Simulation summary

At the HISS+SOC level, a neutral P antisite on the Sb site (PSb) (site 1 of 2) in ordered AlP₀.₄Sb₀.₆ (space group Imm2, orthorhombic) (supercell of 30 atoms) shows a calculated largest spacing between adjacent energy levels near the Fermi level of 1.338 eV and a calculated gap between the highest occupied and lowest unoccupied levels of 1.338 eV.

According to DFT-HSE06, Fe substituting for Ir in IrAl3 (space group P42/mnm) (1 in 8) has a substitution energy of 2.65 eV.

According to DFT-PBEsol, NaLiMnBr4 (space group I-4) has a net spin moment of 0.71 μ_B/atom.

At the HISS level, S substituting for Te (site 5 of 7) in HfZr3SeTe7 (space group Pm) (1 in 14) shows a density of states within about 0.4 eV of the Fermi energy of 0.080 states/eV per atom.

According to DFT-HSE06, a neutral Zn-site vacancy (VZn) in ZnSc₄S₂ (space group Cmcm, orthorhombic) (28-atom cell, μ_i = μ_i(pure element)) (remark: doubtful: it includes the strain energy of another functional's geometry) has a formation enthalpy of 1.61 eV.

According to rVV10, W₃Ta₃S₆SbTe₅ (space group Cm, monoclinic) (pair in the middle configuration) has a density of states within about 0.4 eV of the Fermi energy of 0.375 states/eV per atom.

At the HISS level, MgSr₃N (space group Pm3̄m, cubic) shows a density of states within about 0.4 eV of the Fermi energy of 0.579 states/eV per atom.

At the HSEsol level, Pd at the vanadium position (Pd_V) in A15 PtV₃ (1 out of 24) (remark: doubtful: the cell isn't fully relaxed) shows a density of states within about 0.4 eV of the Fermi energy of 0.719 states/eV per atom.

At the r²SCAN+D3(BJ) level, the (112̄0) surface of InAgTi (space group P6₃/mmc, hexagonal) (4.6 Å thick film) shows a density of states within about 0.2 eV of the Fermi energy of 0.993 states/eV per atom.

According to rev-vdW-DF2, an atomically thin sheet of TaHf₃S₂Se₆ (space group P2/m, monoclinic) (2-layer) has an electron work function of 5.10 eV.

According to DFT-r2SCAN, Cd at the Y position (CdY) in AlB2-type YB₂ (1 out of 8) has a unit-cell edge length a of 3.265 angstrom, a unit cell dimension c of 3.878 angstrom, a mean distance between the dopant and its 12 nearest neighbours of 2.732 angstrom and an atomic volume change ΔΩ/Ω_0 of -1.725 %.

According to DFT-PBEsol, the (101̄0) surface of In₂AgSc₃ (space group P3̄m1, trigonal) (8.5 Å thick film) has an electron work function of 3.68 eV.

According to DFT-r2SCAN, Pt substituting for Ir in YIrAsO (space group P4/nmm) (1 in 8) has a density of states within about 0.4 eV of the Fermi energy of 0.325 states/eV per atom.

At the DFT-r2SCAN level, the (1 0 1) surface of Fe₄NbHf₅ (space group P4/mmm, tetragonal) (9.2 Å thick film) (remark: doubtful: it includes the strain energy of another functional's geometry) shows a surface energy σ of 2.55 J/m².

At the DFT-r2SCAN level, PdCeSb₂ (space group P4/nmm, tetragonal) shows a unit-cell edge length a of 4.416 angstrom and a unit cell dimension c of 9.885 angstrom.

According to DFT-HSE06, Pb₄Ru₄Y₃LaSi₄ (space group Cm, monoclinic) has a mean atomic volume of 21.1 Å^3/atom.

At the DFT-r2SCAN level, Cr substituting for Al (6-fold site) in δ-Pd2Al3 (space group P-3m1) (1 in 27) shows a density of states within about 0.4 eV of the Fermi energy of 0.262 states/eV per atom, a spin polarization near the Fermi level of 12.36 %, a net spin magnetisation per cell of 4.239 Bohr magnetons and a maximum spin magnetic moment on a single atom of 3.707 Bohr magnetons.

At the MACE-MPA-0+D3(BJ) (machine-learned potential) level, PbLa₂SnO₆ (space group R3, rhombohedral) shows a mean atomic volume of 16.2 Å^3/atom.

According to DFT-r2SCAN, ZrNb2N3 (space group P-6m2) has a unit-cell edge length a of 3.028 angstrom and a unit cell dimension c of 16.73 angstrom.

At the HISS level, the (100) surface of RuCoNi (space group C2/m) (20.9 Å film) (remark: doubtful) shows an electron work function of 3.85 eV.

At the mBEEF level, a neutral Ag antisite on the Pt site (Ag_Pt) (site 3 of 4) in AgPt₉V₂ (space group P4/mmm, tetragonal) (supercell of 24 atoms) shows a density of states within about 0.4 eV of the Fermi energy of 0.854 states/eV per atom, a spin polarization near the Fermi level of 27.88 %, a net spin magnetisation per cell of 4.647 Bohr magnetons and a maximum spin magnetic moment on a single atom of 1.676 Bohr magnetons.

According to DFT-r2SCAN, HgCoZr (space group P6̄2m, hexagonal) (remark: doubtful: the cell isn't fully relaxed) has a net spin moment of 0.29 μ_B/atom.

According to HSEsol, BiMgBaH (space group P4/nmm, tetragonal) has a calculated bandgap energy of 1.09 eV.

According to DFT-HSE06, an atomically thin sheet of GaSe has a calculated largest spacing between adjacent energy levels near the Fermi level of 2.924 eV and a calculated gap between the highest occupied and lowest unoccupied levels of 2.924 eV.